Computed values

Within harmonic transition-state theory on rev-vdW-DF2, the reaction Ru(Me-amd)2(CO)2* → Ru(Me-amd)2(CO)* + CO* on Ru(0001) (Me-amd: N,N'-dimethylacetamidinate) (remark: this method missed its lab check on barriers) is found to have a log10 of the forward rate constant in s⁻¹ (200 °C) of 7.8, a log10 of the forward rate constant in s⁻¹ (300 °C) of 8.6, a log10 of the forward rate constant in s⁻¹ (400 °C) of 9.1, a log10 of the backward rate constant in s⁻¹ (300 °C, per site at unit coverages) of -2.7 and a log10 of the reaction probability per collision from the gas (300 °C) of 0.0.
AlCl2* → AlCl* + Cl* on Mo(110) was studied in harmonic transition-state theory on RPBE//rev-vdW-DF2, where its log10 of the forward rate constant in s⁻¹ (200 °C) equals 11.9, its log10 of the forward rate constant in s⁻¹ (300 °C) equals 12.0, its log10 of the forward rate constant in s⁻¹ (400 °C) equals 12.1 and its log10 of the backward rate constant in s⁻¹ (300 °C, per site at unit coverages) equals 4.7.